Calculated properties

wurtzite GaN, ($\mathrm{V_{N}}$ + $\mathrm{H_{i}}$) complex, charge +1, spin 1/2, about Cs symmetry, nucleus: N with 4 Ga at 1.90 to 1.95 Å, 4.76 Å from the atom with the most spin by HSE (remark: this charge is never the stable one) => net p spin on the atom (in its PAW sphere) 0.017 electrons
α-quartz SiO$_2$ [P3$_2$21], ($\mathrm{Al_{Si}}$ + $\mathrm{N_{O}}$) complex, charge +1, spin 1/2, about C1 symmetry, nucleus: O with 2 Si at 1.59 to 1.63 Å, 2.73 Å from the atom with the most spin by HSE => net p spin on the atom (in its PAW sphere) 0.017 electrons
monoclinic HfO$_2$, ($\mathrm{Al_{Hf}}$ + $\mathrm{F_{i}}$) complex, charge -1, spin 1/2, about C1 symmetry, nucleus: O with 1 O at 2.07 Å and 3 Hf at 2.08 to 2.16 Å, 2.07 Å from the atom with the most spin by HSE (remark: this charge is never the stable one) => net p spin on the atom (in its PAW sphere) 0.309 electrons
monoclinic ZrO2 [P21/c], interstitial Zr, charge +1, spin 1/2, about C1 symmetry, nucleus: O with 4 Zr at 2.13 to 2.26 Å, 4.7 Å from the atom with the most spin by HSE => net p spin on the atom (in its PAW sphere) 0.007 electrons
HfZrO$_4$ [Pc], ($\mathrm{V_{Hf}}$ + $\mathrm{V_{O}}$) complex, polar orthorhombic phase, Hf and Zr in alternate (001) planes, charge -3, spin 1/2, on the O site with 2 Hf and 1 Zr at a mean 2.11 Å, about C1 symmetry, nucleus: O with 1 Hf at 1.94 Å and 1 Zr at 1.99 Å, 3.07 Å from the atom with the most spin by HSE => net p spin on the atom (in its PAW sphere) 0.006 electrons
alpha-Al$_2$O$_3$ [R$\bar{3}$c], $\mathrm{Ge_{Al}}$ defect, charge -2, spin 1/2, about C3 symmetry, nucleus: O with 3 Al at 1.78 to 1.86 Å, 2.73 Å from the atom with the most spin, mean of 3 alike by HSE (remark: this charge is never the stable one) => net p spin on the atom (in its PAW sphere) 0.020 electrons
β-Si3N4 [P63/m], Ge on Si's site next to a vacancy of Si, charge -1, spin 1/2, about C1 symmetry, nucleus: N with 2 Si at 1.63 Å, 3.17 Å from the atom with the most spin by HSE => net p spin on the atom (in its PAW sphere) 0.018 electrons
β-Ga2O3 [C2/m], interstitial N, charge 0, spin 1/2, about C1 symmetry, nucleus: N with 1 O at 1.32 Å and 2 Ga at 1.89 to 1.94 Å, part of the defect and with the most spin by HSE => net p spin on the atom (in its PAW sphere) 0.451 electrons
HfSiO$_4$ [I4$_1$/amd], $\mathrm{Al_{Si}}$ defect, charge +1, spin 1, about C2 symmetry, nucleus: O with 1 Si at 1.63 Å and 2 Hf at 2.13 to 2.27 Å, 2.77 Å from the atom with the most spin, mean of 2 alike by HSE (remark: a lower, rearranged state exists) => net p spin on the atom (in its PAW sphere) 0.025 electrons
InGaZnO$_4$ [P2/m], $\mathrm{Se_{O}}$ defect, Ga and Zn ordered in rows, charge +1, spin 1/2, on the O site with 2 Ga and 2 Zn at a mean 2.03 Å, about Cs symmetry, nucleus: O with 1 Zn at 1.94 Å and 3 In at 2.17 to 2.18 Å, 2.96 Å from the atom with the most spin by HSE (remark: this charge is never the stable one) => net p spin on the atom (in its PAW sphere) 0.060 electrons
Si$_2$N$_2$O [Cmc2$_1$], $\mathrm{Ge_{Si}}$ defect, charge -1, spin 1/2, about C1 symmetry, nucleus: N with 2 Si at 1.66 to 1.67 Å and 1 Ge at 1.95 Å, 1.95 Å from the atom with the most spin by HSE (remark: this charge is never the stable one) => net p spin on the atom (in its PAW sphere) 0.104 electrons
quartz-type GeO$_2$, $\mathrm{F_{O}}$ defect, charge 0, spin 1/2, about C1 symmetry, nucleus: O with 2 Ge at 1.74 to 1.78 Å, 1.78 Å from the atom with the most spin by HSE (remark: this charge is never the stable one) => net p spin on the atom (in its PAW sphere) 0.093 electrons